{"formula": "gallium monosulfide", "sg": "Cmcm, No. 63", "xc": "LDA", "reciprocal of the direction-averaged inverse hole effective mass [mₑ]": 0.368}
{"formula": "Ta2NbN3", "sg": "P-6", "xc": "r²SCAN", "density of electronic states g(E) within roughly 0.2 eV on either side of the Fermi level [states/eV per atom]": 0.095}
{"formula": "trilead tetraoxide", "sg": "P2_1/c, No. 14", "xc": "r2SCAN+rVV10", "B_0 [GPa]": 29}
{"formula": "Ta2SiSeTe", "sg": "P3m1, No. 156", "case": "uniaxial strain ε = +1% along [1-100]", "xc": "rev-vdW-DF2", "cell volume per atom [A^3/atom]": 21.8}
{"formula": "Ni6Co2FeMn3", "sg": "Pmm2, No. 25", "xc": "PBEsol", "cell volume per atom [A^3/atom]": 10.7}
{"formula": "cubic lanthanum titanium trioxide", "sg": "Pm-3m, No. 221", "case": "pressure: 8 GPa", "xc": "r²SCAN", "density of electronic states g(E) within roughly 0.2 eV on either side of the Fermi level [states/eV per atom]": 0.390}
{"formula": "Hg2KCl5", "sg": "Immm, No. 71", "xc": "PBEsol", "remark": "without LO-TO splitting", "maximum zone-center phonon frequency (no LO-TO splitting) [cm^-1]": 252}
{"formula": "ScFe3B2", "sg": "P6/mmm", "xc": "PBEsol", "magnetic moment [μB per atom]": 0.51}
{"formula": "SrReF6", "sg": "R-3m", "case": "on the lattice of BaReF6", "xc": "HSE06", "largest local magnetic moment (spin contribution) [Bohr magnetons]": 1.814}
{"formula": "Ta2FeTeS5", "sg": "Cm, No. 8", "xc": "r²SCAN", "density of electronic states g(E) within roughly 0.2 eV on either side of the Fermi level [states/eV per atom]": 0.158, "spin polarization near the Fermi level [%]": -30.50, "largest local magnetic moment (spin contribution) [Bohr magnetons]": 2.475}
{"formula": "Si2CN4", "sg": "Aea2", "xc": "DD-RSH-CAM", "calculated lowest direct bandgap [eV]": 7.514}
{"formula": "hexagonal close-packed aluminium", "case": "uniaxial strain ε = +1.6% along [0001]", "xc": "HSE06", "calculated VBM–CBM gap [eV]": 0.00, "experiment": "unstrained Al (Fm-3m): band gap 0 eV (a metal, no gap)"}
{"formula": "Lu3ScGe4", "sg": "Cm", "case": "+2% biaxial strain in the (010) plane", "xc": "r2SCAN+rVV10", "density of electronic states g(E) within roughly 0.2 eV on either side of the Fermi level [states/eV per atom]": 0.405, "strain energy [meV/atom]": 10.11, "mean in-plane normal stress in the tension-positive convention [GPa]": 3.832}
{"formula": "Sn6InCu", "sg": "R-3, No. 148", "case": "uniaxial strain ε = -3.6% along [1-100]", "xc": "PBEsol", "uniaxial stress (+ tensile, − compressive) [GPa]": 0.114}
{"formula": "HfPt2Se6", "sg": "C2/m", "xc": "MGGAC", "E_onset (α = 10 μm⁻¹) [eV]": 1.663, "R(589 nm) [%]": 39.56, "RI at 589 nm": 4.029, "RI at 193 nm": 2.102, "optical constant k at λ = 193 nm": 1.155}
{"formula": "FeNaClBr3", "sg": "P1, No. 1", "case": "in the unit cell of AgFeClBr3", "xc": "HSE06", "largest local magnetic moment (spin contribution) [Bohr magnetons]": 3.936}
{"formula": "NaCl-type gallium mononitride", "case": "-0.75% isotropic strain within the (110) plane", "xc": "r2SCAN+rVV10", "calculated lowest direct bandgap [eV]": 3.510, "experiment": "unstrained GaN (wurtzite, P63mc): band gap 3.4 eV (at Γ)"}
{"formula": "magnesium diarsenate", "sg": "P-1, No. 2", "case": "in the unit cell of Mg2V2O7", "xc": "r²SCAN", "conduction-band effective mass [mₑ]": 0.44}
{"formula": "CoTi3Zr3SeS", "sg": "P-6, No. 174", "xc": "r²SCAN", "cell volume per atom [A^3/atom]": 16.7}
{"formula": "TlLi2AsS4", "sg": "I-42m, No. 121", "case": "+1% isotropic strain within the (100) plane", "xc": "PET-OMat-S (machine-learned potential)", "cell volume per atom [A^3/atom]": 23.6}
{"formula": "Ru3Ir3Ti2", "sg": "P-3m1, No. 164", "xc": "HSE06", "remark": "without LO-TO splitting", "maximum zone-center phonon frequency (no LO-TO splitting) [cm^-1]": 289}
{"formula": "SnAgLiN2", "sg": "P-4m2, No. 115", "xc": "PBEsol", "remark": "without LO-TO splitting", "maximum zone-center phonon frequency (no LO-TO splitting) [cm^-1]": 571}
{"formula": "Pd3Au2AgIn2", "sg": "R3m", "xc": "PBEsol", "E_form [eV/atom]": -0.33}
{"formula": "Al4Pd5Y", "sg": "P4/mmm, No. 123", "case": "+1.5% strain along the [100] axis, no transverse cell relaxation", "xc": "HSE06", "remark": "doubtful: differences from other cells or methods may come from unequal k-meshes, smearings or other settings", "strain energy [meV/atom]": 1.812, "uniaxial stress (+ tensile, − compressive) [GPa]": 2.144}